First-principles data

In3AlScYTe6 [C2] / r2SCAN meta-GGA / ρ: 5.585 g/cm³ / nearest-neighbor distance averaged over all atoms: 3.006 Å / unit cell dimension a: 7.450 Å / lattice parameter b: 12.85 Å / unit-cell parameter c: 8.276 Å / angle β between the conventional lattice vectors a and c: 107.4 deg
NiMn5Pd2Pt4Fe4 [P2/m] / GGA-PBEsol (remark: not the ground state) / ρ: 12.16 g/cm³ / nearest-neighbor distance averaged over all atoms: 2.615 Å / unit cell dimension a: 5.342 Å / lattice parameter b: 7.404 Å / unit-cell parameter c: 5.350 Å / angle β between the conventional lattice vectors a and c: 90.94 deg
AuZn3Pt4 [Fmm2] / r2SCAN meta-GGA / ρ: 16.27 g/cm³ / nearest-neighbor distance averaged over all atoms: 2.661 Å / unit cell dimension a: 5.571 Å / lattice parameter b: 7.825 Å / unit-cell parameter c: 10.99 Å / Zn–neighbour distance averaged over the 12 closest atoms: 2.758 Å
Pd16AgAu [C2/m] / r2SCAN meta-GGA / ρ: 12.16 g/cm³ / nearest-neighbor distance averaged over all atoms: 2.764 Å / unit cell dimension a: 9.222 Å / lattice parameter b: 8.332 Å / unit-cell parameter c: 7.897 Å / angle β between the conventional lattice vectors a and c: 115.4 deg
IrV3TiZr [R3m] / r2SCAN meta-GGA / ρ: 8.535 g/cm³ / nearest-neighbor distance averaged over all atoms: 2.691 Å / Zr–neighbour distance averaged over the 16 closest atoms: 3.028 Å / Ti–neighbour distance averaged over the 16 closest atoms: 3.027 Å
Cu4Hf3Ge2 [P-62m] / r2SCAN meta-GGA / ρ: 11.25 g/cm³ / nearest-neighbor distance averaged over all atoms: 2.513 Å / unit cell dimension a: 6.330 Å / unit-cell parameter c: 3.978 Å / Ge–neighbour distance averaged over the 3 closest atoms: 2.462 Å
Au8TaZr [Cmmm] / r2SCAN meta-GGA / ρ: 17.09 g/cm³ / nearest-neighbor distance averaged over all atoms: 2.886 Å / unit cell dimension a: 4.274 Å / lattice parameter b: 19.66 Å / unit-cell parameter c: 4.273 Å / Ta–neighbour distance averaged over the 12 closest atoms: 2.932 Å
AlCaGeO4F [C2/c] / HSE06 hybrid DFT / ρ: 4.029 g/cm³ / nearest-neighbor distance averaged over all atoms: 1.850 Å / unit cell dimension a: 6.602 Å / lattice parameter b: 8.688 Å / unit-cell parameter c: 7.101 Å / angle β between the conventional lattice vectors a and c: 115.7 deg